| compound | symmetry | functional | magnetic moment [Bohr magnetons per atom] |
|---|---|---|---|
| CrIr₈ | I4/mmm | r²SCAN | 0.1 |
| MnZr4Se8 | C2/m | r²SCAN | 0.0 |
| Ni₃As | Cmcm | r²SCAN | 0.1 |
| Ba₄Nb₂TcO₁₂ | R3m | r²SCAN | 0.1 |
| Fe2AlSi | Pm-3m | r²SCAN | 0.1 |
| MnFe₂CuN | P4/mmm | r²SCAN | 1.8 |
| V₂IrPt₅ | Amm2 | r²SCAN | 0.1 |
| MnNi₅Ge | P4/mmm | r²SCAN | 0.7 |
| Sr₃AlTi₂O₉ | P3̄m1 | r²SCAN | 0.1 |
| C12H8Eu2N4O14 | C2/c | r2SCAN+rVV10 | 0.1 |
| Bi₂FeHfO₆ | P2₁/c | r2SCAN+U | 0.0 |
| MnPd₆In₃ | P2₁/m | r²SCAN | 0.0 |
| Cr(SeO3)F | P-1 | r2SCAN+U | 0.0 |
| CsTl₂NpBr₈ | P2/m | r2SCAN+rVV10 | 0.0 |
| InCrSbF₆ | P1 | r2SCAN+U+rVV10 | 0.4 |
| FeNi₁₄Zn | Amm2 | r²SCAN | 0.8 |